Computed values

When a (100) slab of Fe2Pd8Ag (thickness t ≈ 13 Å (ordered-cell indices)) is calculated with HSE, the mean density of states in a window of roughly ±0.2 eV centred on EF is 0.326 states/eV per atom, the near-EF spin polarization is -37.30 % and the largest local spin magnetic moment μ_spin is 3.822 μB.
We ran GGA-PBEsol on the (11-20) surface of Sc2TeSe (P-6m2) (9.7 Å film) and found that its mean density of states in a window of roughly ±0.2 eV centred on EF is 0.816 states/eV per atom.
When the (100) surface of CoCu2Al4 (C2/m, No. 12) (12.5 Å thick film) is calculated with BEEF-vdW, the mean density of states in a window of roughly ±0.2 eV centred on EF is 0.518 states/eV per atom.
We ran SG4 on the (101) surface of ThAsS (P4/nmm, No. 129) (3.6 Å thick film) and found that its mean density of states in a window of roughly ±0.2 eV centred on EF is 0.899 states/eV per atom.